DFT results

rev-vdW-DF2 gives the band of the C-O stretch of CO bonded to Mo (the higher in wavenumber of 2 such; one mode per cell) at the reacting site after the step Mo(CO)6 → Mo(CO)5* + CO on hydroxylated (101) face of α-cristobalite SiO₂ with 4.9 OH nm⁻² present as single silanols (1.6 nm² cell) (remark: the product may have lower forms) an average length of the bonds undergoing the stretching vibration of 1.158 angstrom.

rev-vdW-DF2 gives the band of the antisymmetric Si-H stretch of SiH2 bonded to C and Si (one mode per cell) at the reacting site after the step Si2H6(g) → Si2H5* + H* (at the two atoms of one dimer (bare Si and bare C)) on clean 2×1-reconstructed Si(001) surface (2.4 nm² cell) (remark: the product may have lower forms) an average length of the bonds undergoing the stretching vibration of 1.500 angstrom.

GGA-PBEsol predicts that the band of the C-H stretch of CH3 bonded to N (the highest in wavenumber of 3 such; one mode per cell) at the reacting site after the step N-H* + Hf(NEtMe)4 → N-Hf(NEtMe)3* + HNEtMe on NH₂/H-terminated AlN(101̄0) (one NH₂ on each surface Al, one H on each surface N) (0.9 nm² cell) (remark: the product may have lower forms) has an average length of the bonds undergoing the stretching vibration of 1.100 angstrom.

rev-vdW-DF2 predicts that the band of the Al-O stretch of OH bonded to two Al (mixed with the bend of OH bonded to two Al; 2 modes per cell) at the reacting site after the step O-H* + O-MoF5* → (O)2MoF4* + HF (earlier: MoF6 binds at O-H and loses F as HF) on OH-terminated α-Al₂O₃(0001) with 15.3 bridging OH nm⁻² (1.4 nm² cell) (remark: the product may have lower forms) has an average length of the bonds undergoing the stretching vibration of 1.805 angstrom.

rev-vdW-DF2 gives the band of the N-H stretch of hydrogen-bonded NH bonded to Hf and Si (one mode per cell) at the reacting site after the step N-H* + HfCp(NMe2)3 → N-Hf(C5H5)(NMe2)2* + HNMe2 on β-Si3N4(0001) with 6.0 NH2 and 6.0 NH per nm² (1.5 nm² cell) (remark: the product may have lower forms) an average length of the bonds undergoing the stretching vibration of 1.036 angstrom.

r2SCAN+rVV10 predicts that the band of the Si-H stretch of SiH bonded to three C (4 modes per cell) at the reacting site after the step Si-H* + MoO2Cl2 → Si-MoO2Cl* + HCl on 4H-SiC(0001), with one H on each top Si atom (1.0 nm² cell) (remark: the product may have lower forms) has an average length of the bonds undergoing the stretching vibration of 1.484 angstrom and a Cartesian IFC between the bonded atoms in the bond direction of 16.3 eV/Å².